First-principles data

| compound | symmetry | system | theory | calculated min. direct gap [eV] |
|---|---|---|---|---|
| In2Al5As4P3 | No. 160 | at 1 GPa | PBEsol | 1.020 |
| BaSrCa4O6 | C2/m | - | HSE06 | 4.585 |